DFT results

With r2SCAN molecular dynamics, we obtain for the selenium recoil atom in tungsten diselenide (2H, struck atom bonded to 3 W, 168-atom supercell, T = 0 K, r2SCAN+rVV10 lattice, kick direction near 3° off [11-20], 47° from pointing at a bonded neighbour, straight-line path 0.2 Å from the Se atom 3.3 Å in front, one run after a 29.7 eV kick) a potential energy over the perfect crystal's (at 695.14 fs) of 16.01 eV and a potential energy over the perfect crystal's (at 1037.85 fs) of 13.35 eV.
Calculations on B adatom on the Ru(0001) surface with an initial B areal density of 23.9 nm⁻² (1.59 nm² of surface per periodic cell) with r2SCAN+rVV10//rev-vdW-DF2 (remark: the same calculation in rev-vdW-DF2 missed its lab check on clean surfaces; the search may have missed a lower arrangement of the layer) yield a formation energy (against BH3(g) and H2(g)) of -1.44 eV.
With rev-vdW-DF2, we obtain for a bilayer of ZrSSe (S-Zr-Se from the bottom) on GaSe sliding from AbbA BcA to AbbA CaB stacking (bottom-up stacking notation, uppercase anions, strained into a commensurate 1×1 cell) (remark: not checked against measurements; sensitive to the choice of valence shells) an interlayer binding energy (in AbbA BcA stacking) of 17.28 meV/Å², a sliding barrier (out of AbbA BcA stacking) of 21.29 meV per unit cell, a sliding barrier per area (out of AbbA BcA stacking) of 1.750 meV/Å², a sliding barrier (out of AbbA CaB stacking) of 5.96 meV per unit cell and a peak interlayer shear stress (out of AbbA BcA stacking) of 339 MPa.
Calculations on a single Ti adatom at an A step (with a square microfacet) of Cu(111) with r2SCAN+rVV10 (remark: the adatom is metastable, as it's lower once it enters or rearranges the surface) yield an energy at the step's foot relative to the terrace of -0.704 eV.